Simulation summary

When the gallium aluminum antimonide Ga₆AlSb₇ in Imm2 (under biaxial strain of +0.5% in the (001) plane) is calculated with DFT-PBEsol, the energy relative to the unstrained cell is 0.316 meV/atom and the mean in-plane stress, positive in tension is 0.410 GPa. We ran PET-MAD-S 1.6+D3(BJ) (machine-learned potential) on alpha-cristobalite SiO₂ (-1.2% strain applied along the [100] axis) and found that its energy relative to the unstrained cell is 0.337 meV/atom and its uniaxial stress, positive in tension is -0.666 GPa. We ran PET-OMat-S (machine-learned potential) on Zn₆S₂Se₃Te in Cm (-3.6% strain applied along the [010] axis) and found that its energy relative to the unstrained cell is 7.577 meV/atom and its uniaxial stress, positive in tension is -2.936 GPa. We ran SevenNet-l3i5+D3(BJ) (machine-learned potential) on Sn3S5Se in P3m1 (+3% uniaxial strain along [0001], other dimensions held) and found that its energy relative to the unstrained cell is 1.509 meV/atom and its uniaxial stress, positive in tension is 0.624 GPa. When scheelite-type TcAgO₄ in I4₁/a (+1% strain applied along the [001] axis) is calculated with DFT-r2SCAN, the energy relative to the unstrained cell is 0.122 meV/atom and the uniaxial stress, positive in tension is 0.307 GPa. We ran EAM (force field) on ordered W₀.₅Mo₀.₅ in Ama2 (under biaxial strain of +0.8% in the (010) plane) and found that its energy relative to the unstrained cell is 2.993 meV/atom and its mean in-plane stress, positive in tension is 3.624 GPa. When ordered PtGe₀.₂₅Si₀.₇₅ in Cmc2₁ (under biaxial strain of +1% in the (001) plane) is calculated with PET-OMAD-S (machine-learned potential), the energy relative to the unstrained cell is 1.978 meV/atom and the mean in-plane stress, positive in tension is 2.010 GPa. When Cu₄OS in P-43m (-1% strain applied along the [111] axis) is calculated with PBE+D3(BJ), the energy relative to the unstrained cell is -0.007 meV/atom and the uniaxial stress, positive in tension is 0.032 GPa. When the lanthanum aluminum iron oxide La₄Al₃FeO₁₂ in Im-3m (under biaxial strain of +1.2% in the (001) plane) is calculated with DFT-r2SCAN (remark: doubtful), the energy relative to the unstrained cell is -45.35 meV/atom and the mean in-plane stress, positive in tension is 1.634 GPa. When wurtzite ZnS in P6₃mc (+1.6% strain applied along the [11-20] axis) is calculated with PET-OMAD-S (machine-learned potential), the energy relative to the unstrained cell is 1.367 meV/atom and the uniaxial stress, positive in tension is 1.414 GPa. We ran DFT (LDA) on intermetallic AuCuSn₂ in P-3m1 (uniaxially strained by +3% along [0001], zero transverse strain) (remark: doubtful) and found that its energy relative to the unstrained cell is 9.424 meV/atom. We ran PET-OMAD-S (machine-learned potential) on Ruddlesden-Popper Mo₂Sr₃O₇ (under biaxial strain of -2% in the (001) plane) and found that its energy relative to the unstrained cell is 10.91 meV/atom and its mean in-plane stress, positive in tension is -6.838 GPa. We ran GFN1-xTB (tight binding) on GeSi3C4 in Cm (+1.5% shear strain between [001] and [010]) and found that its energy relative to the unstrained cell is 1.057 meV/atom and its shear stress is 1.954 GPa. We ran Tersoff (force field) on 6H-SiC in P63mc (+2% biaxial strain in the (0001) plane, other dimensions held) and found that its energy relative to the unstrained cell is 14.88 meV/atom and its mean in-plane stress, positive in tension is 11.31 GPa. When Al2PSb in R3m (-3% uniaxial strain along [0001]) is calculated with revPBE, the energy relative to the unstrained cell is 8.266 meV/atom and the uniaxial stress, positive in tension is -3.399 GPa. We ran PBE+D3(BJ) on the tungsten sulfide WS₂ in P6₃/mmc (+1.6% biaxial strain in (0001), no Poisson relaxation) and found that its energy relative to the unstrained cell is 8.041 meV/atom and its mean in-plane stress, positive in tension is 4.619 GPa. When LiMg in P-6m2 (+1.5% biaxial strain in the (10-10) plane) is calculated with CHGNet 0.3.0 (machine-learned potential), the energy relative to the unstrained cell is 0.961 meV/atom and the mean in-plane stress, positive in tension is 0.504 GPa. We ran GFN1-xTB (tight binding) on Ga2AlAs3 in Imm2 (-1% biaxial strain in the (001) plane) and found that its energy relative to the unstrained cell is 1.243 meV/atom and its mean in-plane stress, positive in tension is -0.874 GPa. When wurtzite AlN in P63mc (+1% uniaxial strain along [1-100], other dimensions held) is calculated with PET-OMAD-S (machine-learned potential), the energy relative to the unstrained cell is 1.185 meV/atom and the uniaxial stress, positive in tension is 3.615 GPa. We ran rigid-ion Morse (force field) on Ba2ZrTiO6 in P4/mmm (+1% biaxial strain in the (001) plane) and found that its energy relative to the unstrained cell is 2.773 meV/atom and its mean in-plane stress, positive in tension is 3.165 GPa. We ran rVV10 on TiPBr in P-6m2 (under biaxial strain of +1.5% in the (0001) plane) and found that its energy relative to the unstrained cell is 4.600 meV/atom and its mean in-plane stress, positive in tension is 2.041 GPa. We ran SevenNet-l3i5 (machine-learned potential) on the lanthanum lutetium oxide LaLuO₃ in P3m1 (uniaxially strained by +2% along [0001], zero transverse strain) and found that its energy relative to the unstrained cell is 2.448 meV/atom and its uniaxial stress, positive in tension is 2.594 GPa. We ran SevenNet-l3i5 (machine-learned potential) on the manganese zinc oxide MnZnO₂ in P3m1 (under biaxial strain of -1.5% in the (0001) plane) and found that its energy relative to the unstrained cell is 2.403 meV/atom and its mean in-plane stress, positive in tension is -1.973 GPa. When CdGeP₂ in R3m (+3% biaxial strain in (0001), no Poisson relaxation) is calculated with PET-OMat-S (machine-learned potential), the energy relative to the unstrained cell is 16.79 meV/atom and the mean in-plane stress, positive in tension is 3.514 GPa.